Calculated properties

alpha-Ga2O3 in R-3c, Sn on Ga's site, charge +1, no free-carrier scattering, 1e20 defects/cm³, averaged over directions
functional: PBEsol (partly with r2SCAN force constants) + T-matrix and Boltzmann transport
remark: the same calculation in r2SCAN missed its lab check on dopants that give free carriers; the defect's scattering is probably a little low
reduction of the lattice thermal conductivity at 300 K: 3.9 %
added thermal resistivity at 300 K: 2.6 m K/kW

a-HfO2 slab with 6.7 surface OH per nm², reaction Hf(NEtMe)4 → HfC12H32N4(H)* (in which the surface's O-H bond parts, with what it took from the surface in brackets; Hf(NEtMe)4 = tetrakis(ethylmethylamido)hafnium) at a full inhibitor layer of acetic acid (bound by AcOH + OH* → C2H3O2* + H2O; 6.7 per nm²), less one molecule per cell,, A = 1.19 nm² per cell
functional: r2SCAN+rVV10
remark: one patch of a glass that a learned potential made
reacting N-H distance at the transition state: 1.55 Å
reacting O-H distance at the transition state: 1.14 Å
reacting Hf-O distance at the transition state: 4.44 Å

decomposition of adsorbed Al(CH3CH(CH2)CH3)Br2 to adsorbed AlBr2 and CH3CH(CH2)CH3 on aluminum-terminated Al3Ta(110)
functional: harmonic transition-state theory on optB88-vdW//rev-vdW-DF2
remark: the same calculation in rev-vdW-DF2 missed its lab check on barriers
log10 of the forward rate constant in s⁻¹ (200 °C): 6.6
log10 of the forward rate constant in s⁻¹ (300 °C): 7.7
log10 of the forward rate constant in s⁻¹ (400 °C): 8.4
log10 of the backward rate constant in s⁻¹ (300 °C, per site at unit coverages): 11.8
log10 of the reaction probability per collision from the gas (300 °C): 0.0

CCHCHCHCC(a) → CCHCHCHC(a) + C(a), Al3Sc(111), Al/Sc termination
functional: harmonic transition-state theory on rev-vdW-DF2
remark: this method missed its lab check on barriers
log10 of the forward rate constant in s⁻¹ (200 °C): 6.0
log10 of the forward rate constant in s⁻¹ (300 °C): 7.2
log10 of the forward rate constant in s⁻¹ (400 °C): 8.0

Pd5CdAs in P4/mmm, cell and coordinates from the r²SCAN meta-GGA
functional: LAK + Boltzmann transport with a constant relaxation time
remark: the same calculation in r2SCAN missed its lab check on Hall coefficients for a constant mean free path; a component's sign depends on the scattering that is assumed
ordinary weak-field Hall coefficient at 295 K (negative if electron-like) (field along a): 1.39 ×10⁻¹⁰ m³/C
ordinary weak-field Hall coefficient at 295 K (negative if electron-like) (field along c): -0.705 ×10⁻¹⁰ m³/C
ordinary weak-field Hall coefficient at 295 K (negative if electron-like) (averaged over directions): 0.688 ×10⁻¹⁰ m³/C

amorphous indium gallium zinc oxide with an atomic ratio of In:Ga:Zn = 3:1:2, O atom (bonded to 2 In and 1 Zn at 1.90 to 2.08 Å), defect-free quenched configuration #7
functional: r2SCAN with semicore states
remark: such values missed their lab check; a learned potential made the glass
quadrupole coupling C_Q of ¹⁷O: 4.37 MHz

IGZO in R3m, nitrogen substituting for oxygen (N(O)), ordered structure, O site coordinated by 3 Ga and 1 Zn, -1 charge state, electron-phonon scattering neglected, defect concentration 1×10²⁰ cm⁻³, directionally averaged
functional: r2SCAN + T-matrix and Boltzmann transport
remark: this method missed its lab check on dopants that give free carriers; the defect's scattering is probably a little low; the real, disordered material conducts heat much less well
lattice thermal conductivity at 300 K (with only the defect's force-constant change): 23.9 W/(m K)

corundum (aluminium oxide), gold interstitial (Au(i)), charge state +1
functional: r2SCAN meta-GGA
remark: such values missed their lab check
initial-state O 1s binding-energy shift from the perfect crystal (one atom 1.3 Å from the defect's centre): 1.00 eV
initial-state O 1s binding-energy shift from the perfect crystal (one atom 1.8 Å from the defect's centre): 0.76 eV
initial-state O 1s binding-energy shift from the perfect crystal (one atom 2.1 Å from the defect's centre): 1.41 eV
initial-state O 1s binding-energy shift from the perfect crystal (one atom 2.4 Å from the defect's centre): 0.16 eV
initial-state O 1s binding-energy shift from the perfect crystal (one atom 2.6 Å from the defect's centre): -0.55 eV
initial-state O 1s binding-energy shift from the perfect crystal (one atom 2.7 Å from the defect's centre): 1.36 eV

PF3 adsorbed on the (111) face of NiSi terminated by both nickel and silicon and already bearing 13.0 silicon adatoms per square nanometer, in-plane cell area 1.54 nm²
functional: optB88-vdW//rev-vdW-DF2
remark: the same calculation in rev-vdW-DF2 missed its lab check on clean surfaces; the search may have missed a lower arrangement of the layer; the clean surface's cell may differ in width
change in adsorption energy from the clean surface (positive if weaker): 0.46 eV

the aqueous reaction H2O2 + Si(GeH3)3(OSiH3) → H2O + Si(GeH3)2(OGeH3)(OSiH3), undissociated molecules at 1 mol/L in pure water, no explicit solvent
functional: LC-ωPBE-D3(BJ)/SMD//B3LYP-D4
remark: checked against only a few measurements
Gibbs energy of reaction at 25 °C: -440.1 kJ/mol

4H-carborundum, cobalt interstitial migration, path: the lowest for long-range travel within one plane, charge +1
functional: HSE06 hybrid DFT
remark: the supercell may bias an open shell's anisotropy; not checked against measurements
lowest principal value of the saddle's elastic dipole less the ground state's orientation average (positive if it expands the crystal): -0.6 eV
middle principal value of the saddle's elastic dipole less the ground state's orientation average (positive if it expands the crystal): 9.1 eV
highest principal value of the saddle's elastic dipole less the ground state's orientation average (positive if it expands the crystal): 17.8 eV

amorphous indium gallium zinc oxide with an atomic ratio of In:Ga:Zn = 1:3:2, Ga atom (bonded to 4 O; 3.87 Å from the defect) at an O vacancy holding two H (charge 0; as two H on metals; the missing O was bonded to 2 In and 1 Ga; nearest metals In at 1.8 Å, Ga at 1.8 Å, In at 2.3 Å, Ga at 3.1 Å and Ga at 3.2 Å)
functional: r2SCAN meta-GGA
remark: not checked against measurements; a learned potential made the glass; with the core hole its sign may differ
initial-state Ga 1s binding-energy shift (relative to its element's mean in the defect-free film): 0.09 eV
initial-state Ga 1s binding-energy shift (relative to the same atom without the defect): 0.18 eV

single Pt atom on freestanding 1H-MoSe2 monolayer with two adjacent Se column vacancies (four Se atoms missing), at the top of the penetration barrier
functional: r2SCAN+rVV10
distance from the sheet's mid-plane: 0.47 Å
Bader charge of Pt: -0.51 e
Hirshfeld moment of Pt: 0.00 μB
net spin moment: 0 μB
shortest Pt-Mo distance: 2.31 Å
shortest Pt-Se distance: 2.62 Å

bare AlN (10-10) substrate, Si atom (bonded to 2 N and 2 C) of intact adsorbed SiMe2(NMe2)2, at a coverage of 1.08/nm²
functional: r2SCAN ΔSCF on r2SCAN+rVV10 geometries
remark: not checked against measurements; at best metastable, as a reacted form is lower
core-level Si 2p3/2 binding-energy shift (relative to Si bonded to 2 N and 2 C in gaseous SiMe2(NMe2)2): 1.60 eV
initial-state part of the Si 2p3/2 shift (relative to Si bonded to 2 N and 2 C in gaseous SiMe2(NMe2)2): 2.76 eV
final-state (screening) part of the Si 2p3/2 shift (relative to Si bonded to 2 N and 2 C in gaseous SiMe2(NMe2)2): -1.16 eV

gaseous AlMe(iPr), name: isopropyl(methyl)aluminium
functional: ωB97M-V//ωB97X-D3(BJ)
Al 3p share of the extra electron's orbital in the relaxed anion: 40 %
Al 3s share of the extra electron's orbital in the relaxed anion: 31 %
C 2p share of the extra electron's orbital in the relaxed anion: 12 %
H 1s share of the extra electron's orbital in the relaxed anion: 6 %
share of the extra electron's orbital in the relaxed anion that lies outside the free atoms' occupied shells: 8 %
root-mean-square radius of the extra electron's orbital in the relaxed anion: 2.2 Å

amorphous indium gallium zinc oxide with an atomic ratio of In:Ga:Zn = 4:1:1, O atom (bonded to 2 In and 1 Ga; 3.55 Å from the defect) at an O vacancy (charge +2; the missing O was bonded to 2 In and 1 Ga; nearest metals In at 2.1 Å, In at 2.2 Å, Ga at 2.2 Å, In at 3.2 Å and In at 3.9 Å)
functional: HSE06 on r2SCAN geometries
remark: such values missed their lab check; a learned potential made the glass
quadrupole coupling C_Q of ¹⁷O: 5.06 MHz